Simulation summary

Compound, Symmetry, Functional, Remark, Harmonic average of the effective mass of holes over crystal directions [m_e]
C38H40Cl6N6O2S2, "P-1, No. 2", LDA, doubtful: the cell isn't fully relaxed, 0.783